Within PBEsol, SnHfS4 (Cmmm) is found to have a mean density of states in a window of roughly ±0.2 eV centred on EF of 0.072 states/eV per atom. Within PBE+D3(BJ), ordered GaSe0.25S0.75 (P3m1) (+1.2% [1-100] uniaxial strain) is found to have a strain energy of 0.862 meV per atom and an axial stress under uniaxial loading (tensile positive) of 1.133 GPa. Within PBE, RuIr2NbO8 (Cmm2) is found to have a volume per atom of 11.2 Å3/atom. A two-dimensional (2D) nanosheet of Sn2Ge2P2IBr was studied in PBE, where its reciprocal of the direction-averaged inverse hole effective mass equals 0.508 m_e. Within PBE, a sheet of Sn2SeTe (remark: doubtful: the k-points may have missed a band edge, or a crossing of bands) is found to have a computed VBM–CBM gap of 0.82 eV. Within rev-vdW-DF2, MgSiF6 (P4/mmm) is found to have a computed VBM–CBM gap of 1.26 eV. Al2Se2Te (R3m) was studied in rev-vdW-DF2, where its formation energy equals -0.63 eV/atom. Hf3N2O3 (Cmcm) (+0.75% [001] uniaxial strain) was studied in rev-vdW-DF2, where its electron band mass equals 0.92 m_e.